Calculated properties

We ran PBE+D3(BJ) on monoclinic Hf2ZrS2Se4 (space group Cm) and found that its computed direct band gap is 0.635 eV.

When a neutral Bi-on-Sb antisite in a sheet of BiSbTe3 (20-atom cell, from the pure elements) is calculated with PBE+D3(BJ), the formation energy is -0.26 eV.

We ran LDA on the (11-20) surface of Si2CGe (space group P3m1) (3.4 Å film) and found that its γ_surf is 0.57 J/m².

When a 2D sheet of ordered InSe0.5Te0.5 is calculated with HSE06 (remark: doubtful), the CBM depth below vacuum is 4.01 eV.